gaseous CrI (name: chromium monoiodide) was studied in B2GP-PLYP-D3(BJ)//ωB97X-D3(BJ) (remark: not checked against measurements; a ground state's spin is unsure; probably a little low, as the bonds to iodine come out too short), where its anion VDE equals 1.37 eV.
Within ωB97M(2)//PBE0-D3(BJ), the gas-phase reaction Hf(CH3O)(MeCp)2(CH3) → Hf(HCHO)(MeCp)2 + CH4 (remark: the same calculation in ωB97M-V missed its lab check on main-group barriers) is found to have a one-step enthalpy of activation, 298 K of 153.8 kJ/mol.
one Bi atom on free-standing monolayer 1H-WSe2 with one Se vacancy in the upper face (at the transition state for passing through) was studied in r2SCAN+rVV10, where its out-of-plane position relative to the sheet center plane equals -1.66 angstrom, its Bader charge of Bi equals 0.41 e, its local magnetic moment on the Bi atom from Hirshfeld partitioning equals 0.03 μ_B, its total spin moment M_tot equals 1 μ_B, its r_min(Bi–Se) equals 2.55 angstrom and its r_min(Bi–W) equals 2.79 angstrom.
Within r2SCAN ΔSCF on HSE06 geometries, an O atom (bonded to 1 H at 0.97 Å, 1 Si at 1.71 Å and 1 Hf at 2.17 Å; bonded to the added H; 1.4 Å into the amorphous SiO2 from the SiO2/HfO2 interface nearest the channel's lower face) at interstitial H (charge +1; 1.5 Å into the amorphous SiO2 from the SiO2/HfO2 interface nearest the channel's lower face) in a stack of HfO2/SiO2 on Si(110) (remark: atoms' shifts narrowly missed their lab check; one small model of the interface; a final state kept from drawing electrons into an empty level) is found to have an O 1s CLS vs. the average BE in the interior of the defect-free a-SiO2 layer atop the channel of 2.63 eV.
the 180° domain wall on (31-40) in wurtzite LiI (an IDB* with a kink every 3½ cells, whose step moves those kinks, at -3% biaxial strain across the polar axis) was studied in r²SCAN (remark: not checked against measurements), where its γDW equals 34.6 mJ/m², its areal energy barrier for rigid domain-wall motion by one step equals 19.2 mJ/m² and its polarisation change across the domain wall equals 48.6 μC/cm2.
Within scalar-relativistic MP2, an isolated pair of neutral Ga and Zr atoms (lowest electronic state found, head-on collision, by centre-of-mass energy) (remark: not checked against measurements; less sure, as one determinant describes the pair poorly) is found to have a turning-point distance for a collision energy of 3 eV of 1.856 angstrom and a turning-point distance for a collision energy of 10 eV of 1.616 angstrom.
Within PBEsol (partly with r2SCAN force constants) + T-matrix and Boltzmann transport, Mn on Ga's site in wurtzite GaN [P63mc] (charge -1, 5 unpaired electrons, no free-carrier scattering, 1e20 defects/cm³) (remark: the same calculation in r2SCAN missed its lab check on dopants that give free carriers; the defect's scattering is probably a little low; leaves out scattering by the defect's spin or reorientation) is found to have an average phonon-defect scattering rate at 1 THz of 0.048 ns⁻¹, an average phonon-defect scattering rate at 1.5 THz of 0.24 ns⁻¹, an average phonon-defect scattering rate at 2 THz of 0.78 ns⁻¹, an average phonon-defect scattering rate at 3 THz of 4.7 ns⁻¹, an average phonon-defect scattering rate at 4 THz of 29 ns⁻¹ and an average phonon-defect scattering rate at 6 THz of 34 ns⁻¹.
CaPdSi [P21/c] (r2SCAN structure, axes b < a < c) was studied in r2SCAN + Boltzmann transport with a constant mean free path (remark: this method missed its lab check; a component's sign depends on the scattering that is assumed; the bands' parts of the mean Hall coefficient nearly cancel, so unequal scattering could change even its sign), where its low-field ordinary Hall constant at 295 K, averaged over field directions (positive if hole-like) equals 0.433 ×10⁻¹⁰ m³/C.
hexagonal wurtzite Al0.75Sc0.25N with 2.08% anion-site P doping (fully relaxed, single Al36Sc12PN47 SQS) was studied in r2SCAN+rVV10, where its longitudinal sound velocity v33^D equals 9.37 km s⁻¹.
Within optB88-vdW//rev-vdW-DF2, the reaction acac* + H2O* → Hacac* + OH* on Ru(10-11) (Hacac: acetylacetone (enol), acac: acetylacetonate) (remark: the same calculation in rev-vdW-DF2 missed its lab check; the saddle is mainly another motion than the bond's breaking) is found to have an activation energy Ea (reference: reactants adsorbed separately) of 0.47 eV.
An O atom (bonded to 4 In; to 3 In and 1 Zn without the defect; 3.96 Å from the defect) at an O vacancy holding two H (charge +2; as one H on metal and a hydroxyl; the missing O was bonded to 2 In and 2 Ga; nearest metals Ga at 1.8 Å, Ga at 2.2 Å, In at 2.4 Å, In at 2.5 Å and Zn at 3.5 Å) in In-Ga-Zn oxide (amorphous, 4:2:3 metal atomic ratio) was studied in r²SCAN (remark: such values missed their lab check; a learned potential made the glass), where its electric quadrupole coupling constant C_Q of the O-17 nucleus equals -2.29 MHz and its ηQ equals 0.35.
gaseous HfF(OMe)3 was studied in PBE0-D3(BJ), where its coordination bond length Hf-F, central atom to ligand equals 1.920 angstrom, its coordination bond length Hf-O, central atom to ligand equals 1.906 angstrom, its intrinsic atomic orbital partial charge on the central hafnium equals 1.67 e and its net atomic charge of the central hafnium atom by Bader partitioning equals 2.71 e.
Within LAK on r2SCAN geometries, a Zn atom (bonded to 4 O at 1.89 to 2.12 Å) in amorphous InGaZnO4 (defect-free, quenched sample 4) (remark: such values missed their lab check; a learned potential made the glass) is found to have a zinc-67 quadrupolar coupling C_Q of -30.6 MHz.
Within RPBE//rev-vdW-DF2, SiH2I2 adsorbed on the (131) surface of C54-phase TiSi2 with mixed Si/Ti termination (lattice parameters a < b < c) (remark: the same calculation in rev-vdW-DF2 missed its lab check; an adsorbate has partly split; some starts fell apart, so it may be short-lived) is found to have an Ead (negative = bound) of -0.97 eV and a formation energy (gas-phase references: HI, SiH4, H2) of -2.20 eV.
tetragonal (P42/nmc) ZrO2 with Gd on 12.5% of the cation sites and compensating vacancies on 3.12% of the O sites (clamped to the polar phase's (111) plane at -2% biaxial strain, in its own lowest orientation, one quasi-random Zr28Gd4O62 cell) was studied in r2SCAN+rVV10 (remark: not checked against measurements; the tetragonal cell is distorted, and is tetragonal only on average), where its ε∞ (mean) equals 4.97.
A free-standing (111) slab, 0.9 nm thick, of cubic Pt [Fm-3m] (d = 4 ML, current parallel to [1-21], T = 300 K) was studied in r2SCAN on rescaled PBEsol geometries (remark: not checked against measurements), where its ballistic Landauer conductance per width equals 21.1 G₀/nm, its Sharvin conductance per unit cross section GSh/A equals 1.79 ×10¹⁵ S/m², its per-area ballistic conductance ratio (G/A)/(G/A)_bulk equals 0.871 and its CRTA conductivity divided by the bulk value at identical τ equals 0.776.